Computed values

r2SCAN, harmonic gives CaHf5O11 (Cmcm) a maximum phonon wavenumber at the r2SCAN level of 861 cm-1, a minimum phonon frequency at zone-boundary points that double the primitive cell (r2SCAN, imaginary shown as negative) of 22 cm-1 and an upper edge divided by lower edge of the lowest-frequency gap in the r2SCAN phonon spectrum (set to 1 without a gap) of 1. HSEsol, of the electrons alone, at long wavelengths predicts that SmAgO2 (R-3m) has a birefringence of 0.072 and an optical index n of 2.072. r2SCAN, from the Fermi surface predicts that Pd5InAl2 (I4/mmm) has a ⟨ωp⟩ of 6.04 eV. r²SCAN predicts that SnP (I4mm) has a bulk modulus B of 66 GPa. r²SCAN gives Ti4Ir3 (P-1) a modulus of rigidity (G) of 83 GPa and an elastic modulus of 222 GPa. r²SCAN gives the (210) surface of CaPdGa (Pnma) a surface energy per unit area of 0.99 J m-2. r²SCAN gives LiPt3Be2 (P4/mmm) a modulus of rigidity (G) of 93 GPa and an elastic modulus of 238 GPa. r2SCAN, of the electrons alone, at long wavelengths gives BiTeO4 (Cc) a birefringence of 0.163 and an optical index n of 2.310.